{"formula": "Li2Ga2Se3Te", "sg": "C2", "xc": "PBEsol+D3(BJ)", "volume [A^3/atom]": 24}
{"formula": "Ba2MnSO6", "sg": "P4/mmm", "xc": "r2SCAN", "remark": "not the ground state", "ΔE_f [eV atom⁻¹]": -2.0}
{"formula": "trigonal FeLaKCl6", "sg": "#149", "case": "same cell size and shape as KYFeCl6", "xc": "PBEsol", "magnetic moment [μB per atom]": 0.4}
{"formula": "rhombohedral MoWO6", "sg": "#160", "case": "-0.5% (0001) biaxial strain", "xc": "PBEsol", "electron effective mass m* [m_e]": 0.79}
{"formula": "tetragonal CuPd5", "sg": "#123", "xc": "EAM (force field)", "shear modulus (VRH average) [GPa]": 48.36, "polycrystalline Young's modulus (Hill) [GPa]": 133.1, "C11 [GPa]": 260.7, "C12 [GPa]": 121.1, "C13 [GPa]": 162.4, "C33 [GPa]": 207.7}
{"formula": "cubic PdPtFe6", "sg": "#225", "xc": "WC", "ΔE_f [eV atom⁻¹]": 0.0}
{"formula": "tetragonal SnMgSe2", "sg": "#123", "xc": "BEEF-vdW", "N(E) within ~0.2 eV of E_F [states/eV per atom]": 0.079}
{"formula": "monoclinic NiNaRbO2", "sg": "#12", "xc": "r2SCAN", "magnetic moment [μB per atom]": 0.0}